First-principles data

compound & case & theory & remark & result \\
\hline
the product complex of the gas-phase reaction Ru(EtCp)(dmpd) + Si(NH2)4 → Ru(NHSi(NH2)3)(dmpd) + EtCpH & singlet; second reactant: a molecular model of an amino group; surface modeled: silicon nitride; EtCpH: 1-ethylcyclopentadiene, dmpd: 2,4-dimethylpentadienyl & ωB97X-D3(BJ) & - & Ru–C distance (bond broken in the reaction) 2.21 Å; Mayer bond order for the ruthenium–carbon bond that undergoes cleavage in the reaction 1.21; H–N distance (bond broken in the reaction) 2.46 Å; Mayer bond order for the hydrogen–nitrogen bond that undergoes cleavage in the reaction 0.00; r(Ru–N) for the bond made in the reaction 2.11 Å; Ru-N Mayer bond order (bond formed by the reaction) 0.55 \\
transition state of the gas-phase protolysis Ru(dmpd)2 + HCl → Ru(dmpd)Cl + Hdmpd & singlet path, step 1 of 2; Hdmpd: 2,4-dimethyl-1,3-pentadiene, dmpd: 2,4-dimethylpentadienyl & ωB97X-D3(BJ) & - & Ru–C distance (bond broken in the reaction) 2.14 Å; Mayer bond order for the ruthenium–carbon bond that undergoes cleavage in the reaction 2.56; H–Cl distance (bond broken in the reaction) 1.75 Å; Mayer bond order for the hydrogen–chlorine bond that undergoes cleavage in the reaction 0.41; r(Ru–Cl) for the bond made in the reaction 3.53 Å; Ru-Cl Mayer bond order (bond formed by the reaction) 0.10 \\
reactant complex of the gas-phase protolysis Ru(EtCp)(dmpd) + HCOOH → Ru(EtCp)(HCOO) + Hdmpd & singlet; Hdmpd: 2,4-dimethyl-1,3-pentadiene, dmpd: 2,4-dimethylpentadienyl & ωB97X-D3(BJ) & - & Ru–C distance (bond broken in the reaction) 2.14 Å; Mayer bond order for the ruthenium–carbon bond that undergoes cleavage in the reaction 2.97; H–O distance (bond broken in the reaction) 0.99 Å; Mayer bond order for the hydrogen–oxygen bond that undergoes cleavage in the reaction 0.85; r(Ru–O) for the bond made in the reaction 3.49 Å; Ru-O Mayer bond order (bond formed by the reaction) 0.00 \\
transition state of the gas-phase protolysis Ru(EtCp)(dmpd) + CH3OH → Ru(CH3O)(EtCp) + Hdmpd & singlet path; Hdmpd: 2,4-dimethyl-1,3-pentadiene, dmpd: 2,4-dimethylpentadienyl & ωB97X-D3(BJ) & - & breaking ruthenium–carbon bond distance 2.11 Å; Ru-C Mayer bond order (breaking bond) 1.95; breaking hydrogen–oxygen bond distance 1.24 Å; H-O Mayer bond order (breaking bond) 0.39; r_Ru–O (forming bond) 2.09 Å; MBO of the forming Ru–O bond 0.41 \\
an intermediate of the gas-phase reaction RuCp2 + Si(OH)3(Si(OH)3) → Ru(Si(OH)3)Cp + Si(OH)3(cyclo[CHCHCHCHCH]) & singlet, whose only reacting bonds are the old Ru-C and the new Ru-Si; second reactant: a molecular model of an oxygen vacancy, which is an Si-Si bond; surface modeled: silica & ωB97X-D3(BJ) & - & Ru–C distance (bond broken in the reaction) 2.18 Å; Mayer bond order for the ruthenium–carbon bond that undergoes cleavage in the reaction 2.31; bond length d_Si–Si of the cleaving bond 2.99 Å; Mayer bond order of the silicon–silicon bond that breaks during the reaction 0.12; r(Ru–Si) for the bond made in the reaction 2.33 Å; Ru-Si Mayer bond order (bond formed by the reaction) 0.87 \\
reactant complex of the gas-phase ligand exchange Ru(C2H5)Cp(CO)2 + Al(CH3)2Cl → RuCpCl(CO)2 + Al(C2H5)(CH3)2 & S = 0 & ωB97X-D3(BJ) & - & Ru–C distance (bond broken in the reaction) 2.14 Å; Mayer bond order for the ruthenium–carbon bond that undergoes cleavage in the reaction 0.89; Al–Cl distance (bond broken in the reaction) 2.16 Å; Mayer bond order for the aluminum–chlorine bond that undergoes cleavage in the reaction 1.00; r(Ru–Cl) for the bond made in the reaction 4.28 Å; Ru-Cl Mayer bond order (bond formed by the reaction) 0.00 \\
the gas-phase protolysis Ru(C2H5)Cp(CO)2 + HCOOH → Ru(C2H5)(HCOO)(CO)2 + CpH & - & ωB97X-D3(BJ) & - & bond length r(Ru–C) (reactant 1, reacting bond) 2.25 Å; Ru-C Mayer BO (reacting bond, reactant 1) 1.82; q$_{Hirshfeld}$(Ru) in the first reactant 0.33 e; second reactant's reacting H–O bond length 0.97 Å; H-O Mayer BO (reacting bond, reactant 2) 0.95 \\
the gas-phase ligand exchange Ru(EtCp)2 + AlH3 → RuH(EtCp) + AlH2(EtCp) & - & ωB97X-D3(BJ) & - & bond length r(Ru–C) (reactant 1, reacting bond) 2.16 Å; Ru-C Mayer BO (reacting bond, reactant 1) 2.42; q$_{Hirshfeld}$(Ru) in the first reactant 0.30 e; second reactant's reacting Al–H bond length 1.59 Å; Al-H Mayer BO (reacting bond, reactant 2) 0.95; q(Al) (Hirshfeld, second reactant) 0.49 e \\
gas-phase protolysis Ru(EtCp)(dmpd) + CH3OH → Ru(CH3O)(dmpd) + EtCpH & EtCpH: 1-ethylcyclopentadiene, dmpd: 2,4-dimethylpentadienyl & ωB97X-D3(BJ) & - & bond length r(Ru–C) (reactant 1, reacting bond) 2.18 Å; Ru-C Mayer BO (reacting bond, reactant 1) 2.23; q$_{Hirshfeld}$(Ru) in the first reactant 0.34 e; second reactant's reacting H–O bond length 0.96 Å; H-O Mayer BO (reacting bond, reactant 2) 0.98 \\
intermediate of the gas-phase ligand exchange Ru(EtCp)(dmpd) + AlH3 → RuH(dmpd) + AlH2(EtCp) & singlet, with both the old and the new bonds; dmpd: 2,4-dimethylpentadienyl & ωB97X-D3(BJ) & - & Ru–C distance (bond broken in the reaction) 2.46 Å; Mayer bond order for the ruthenium–carbon bond that undergoes cleavage in the reaction 0.64; Al–H distance (bond broken in the reaction) 1.80 Å; Mayer bond order for the aluminum–hydrogen bond that undergoes cleavage in the reaction 0.46; r(Ru–H) for the bond made in the reaction 1.68 Å; Ru-H Mayer bond order (bond formed by the reaction) 0.47 \\
the gas-phase reaction Ru(EtCp)(dmpd) + C6H5OH → Ru(OC6H5)(EtCp) + Hdmpd & second reactant: a molecular model of a phenolic hydroxyl; surface modeled: an oxidised carbon mask, or a resist; Hdmpd: 2,4-dimethyl-1,3-pentadiene, dmpd: 2,4-dimethylpentadienyl & ωB97X-D3(BJ) & - & bond length r(Ru–C) (reactant 1, reacting bond) 2.13 Å; Ru-C Mayer BO (reacting bond, reactant 1) 2.96; q$_{Hirshfeld}$(Ru) in the first reactant 0.34 e; second reactant's reacting H–O bond length 0.96 Å; H-O Mayer BO (reacting bond, reactant 2) 0.96 \\
reactant complex of the gas-phase ligand exchange Ru(dmpd)2 + Al(CH3)3 → Ru(dmpd)(CH3) + Al(dmpd)(CH3)2 & singlet; dmpd: 2,4-dimethylpentadienyl & ωB97X-D3(BJ) & - & Ru–C distance (bond broken in the reaction) 2.14 Å; Mayer bond order for the ruthenium–carbon bond that undergoes cleavage in the reaction 2.70; Al–C distance (bond broken in the reaction) 1.96 Å; Mayer bond order for the aluminum–carbon bond that undergoes cleavage in the reaction 1.07; r(Ru–C) for the bond made in the reaction 4.91 Å; Ru-C Mayer bond order (bond formed by the reaction) 0.00 \\
gas-phase insertion Ru(CH3)Cp(CO)2 + SiH2 → Ru(SiH2CH3)Cp(CO)2 & - & ωB97X-D3(BJ) & - & separation in the product of the ruthenium and carbon atoms whose bond was cleaved 3.63 Å; product Mayer bond order for the broken ruthenium–carbon bond 0.00; r(Ru–Si) for the bond formed in the product 2.36 Å; Mayer's bond order for the new ruthenium-silicon bond in the reaction product 0.87; r(Si–C) for the bond formed in the product 1.88 Å; Mayer's bond order for the new silicon-carbon bond in the reaction product 1.10 \\
transition state of the gas-phase silylation Ru(EtCp)2 + SiH4 → Ru(EtCp)(SiH3) + EtCpH & singlet path, step 1 of 2; EtCpH: 1-ethylcyclopentadiene & ωB97X-D3(BJ) & - & Ru–C distance (bond broken in the reaction) 2.15 Å; Mayer bond order for the ruthenium–carbon bond that undergoes cleavage in the reaction 1.69; H–Si distance (bond broken in the reaction) 1.52 Å; Mayer bond order for the hydrogen–silicon bond that undergoes cleavage in the reaction 0.75; r(Ru–Si) for the bond made in the reaction 2.90 Å; Ru-Si Mayer bond order (bond formed by the reaction) 0.26 \\
reactant complex of the gas-phase reaction Ru(EtCp)(dmpd) + Si(OH)(NH2)3 → Ru(OSi(NH2)3)(dmpd) + EtCpH & singlet; second reactant: a molecular model of a silanol on nitride; surface modeled: silicon nitride; EtCpH: 1-ethylcyclopentadiene, dmpd: 2,4-dimethylpentadienyl & ωB97X-D3(BJ) & - & Ru–C distance (bond broken in the reaction) 2.17 Å; Mayer bond order for the ruthenium–carbon bond that undergoes cleavage in the reaction 2.28; H–O distance (bond broken in the reaction) 0.97 Å; Mayer bond order for the hydrogen–oxygen bond that undergoes cleavage in the reaction 0.86; r(Ru–O) for the bond made in the reaction 3.57 Å; Ru-O Mayer bond order (bond formed by the reaction) 0.00 \\
the gas-phase reaction RuCp2 + Si(CH3)(OSiH3)3 → Ru(CH3)Cp + Si(OSiH3)3(cyclo[CHCHCHCHCH]) & second reactant: a molecular model of a methyl; surface modeled: a low-k organosilicate & ωB97X-D3(BJ) & - & bond length r(Ru–C) (reactant 1, reacting bond) 2.17 Å; Ru-C Mayer BO (reacting bond, reactant 1) 2.44; q$_{Hirshfeld}$(Ru) in the first reactant 0.30 e; second reactant's reacting Si–C bond length 1.84 Å; Si-C Mayer BO (reacting bond, reactant 2) 1.22; Si Hirshfeld charge (reaction site, second reactant) 0.57 e \\
transition state of the gas-phase protolysis Ru(C2H5)Cp(CO)2 + N2H4 → Ru(NH2NH)Cp(CO)2 + C2H6 & singlet-state reaction & ωB97X-D3(BJ) & - & breaking ruthenium–carbon bond distance 2.34 Å; Ru-C Mayer bond order (breaking bond) 0.47; breaking hydrogen–nitrogen bond distance 1.25 Å; H-N Mayer bond order (breaking bond) 0.40; r_Ru–N (forming bond) 2.13 Å; MBO of the forming Ru–N bond 0.76 \\
the transition state of the gas-phase protolysis Ru(C2H5)Cp(CO)2 + CH3OH → Ru(C2H5)(CH3O)(CO)2 + CpH & singlet path & ωB97X-D3(BJ) & - & breaking ruthenium–carbon bond distance 2.55 Å; Ru-C Mayer bond order (breaking bond) 0.67; breaking hydrogen–oxygen bond distance 1.29 Å; H-O Mayer bond order (breaking bond) 0.33; r_Ru–O (forming bond) 2.07 Å; MBO of the forming Ru–O bond 0.50 \\
the transition state of the gas-phase reaction Ru(C2H5)Cp(CO)2 + cyclo[NHSiH2NHSiH2] → Ru(NHSiH2NHSiH2CH2CH3)Cp(CO)2 & singlet path; second reactant: a molecular model of a silazane ring of two Si; surface modeled: silicon nitride & ωB97X-D3(BJ) & - & breaking ruthenium–carbon bond distance 2.41 Å; Ru-C Mayer bond order (breaking bond) 0.33; breaking silicon–nitrogen bond distance 2.00 Å; Si-N Mayer bond order (breaking bond) 0.54; r_Ru–N (forming bond) 2.10 Å; MBO of the forming Ru–N bond 0.44 \\
the transition state of the gas-phase reaction Ru(EtCp)(dmpd) + Si(OH)(NH2)3 → Ru(OSi(NH2)3)(dmpd) + EtCpH & singlet path; second reactant: a molecular model of a silanol on nitride; surface modeled: silicon nitride; EtCpH: 1-ethylcyclopentadiene, dmpd: 2,4-dimethylpentadienyl & ωB97X-D3(BJ) & another of the model's groups binds in the highest saddle, which may lie too low & breaking ruthenium–carbon bond distance 2.43 Å; Ru-C Mayer bond order (breaking bond) 0.80; breaking hydrogen–oxygen bond distance 1.23 Å; H-O Mayer bond order (breaking bond) 0.40; r_Ru–O (forming bond) 2.19 Å; MBO of the forming Ru–O bond 0.37 \\
gas-phase silylation Ru(C2H5)Cp(CO)2 + Si2H6 → Ru(SiH3)Cp(CO)2 + SiH3CH2CH3 & - & ωB97X-D3(BJ) & - & bond length r(Ru–C) (reactant 1, reacting bond) 2.13 Å; Ru-C Mayer BO (reacting bond, reactant 1) 0.91; q$_{Hirshfeld}$(Ru) in the first reactant 0.33 e; interatomic distance of the second reactant's Si–Si bond involved in the reaction 2.33 Å; Mayer bond order for the Si-Si bond of the second reactant that undergoes reaction 0.95; Si Hirshfeld charge (reaction site, second reactant) 0.2 e \\
transition state of the gas-phase reaction RuCp2 + Si(OH)4 → Ru(OSi(OH)3)Cp + CpH & singlet path; second reactant: a molecular model of a silanol, in a model with no Si-H; surface modeled: silica & ωB97X-D3(BJ) & - & breaking ruthenium–carbon bond distance 2.19 Å; Ru-C Mayer bond order (breaking bond) 1.30; breaking hydrogen–oxygen bond distance 1.29 Å; H-O Mayer bond order (breaking bond) 0.31; r_Ru–O (forming bond) 2.12 Å; MBO of the forming Ru–O bond 0.36 \\
gas-phase ligand exchange RuCp2 + AlH3 → RuHCp + AlH2Cp & - & ωB97X-D3(BJ) & - & bond length r(Ru–C) (reactant 1, reacting bond) 2.17 Å; Ru-C Mayer BO (reacting bond, reactant 1) 2.44; q$_{Hirshfeld}$(Ru) in the first reactant 0.30 e; second reactant's reacting Al–H bond length 1.59 Å; Al-H Mayer BO (reacting bond, reactant 2) 0.95; q(Al) (Hirshfeld, second reactant) 0.49 e \\